DFT results

compound; symmetry; method; density of electronic states g(E) within roughly 0.2 eV on either side of the Fermi level [states/eV per atom]; average Fermi velocity [10⁵ m/s]
NiSi2; Fm-3m; r2SCAN; 0.272; 6.752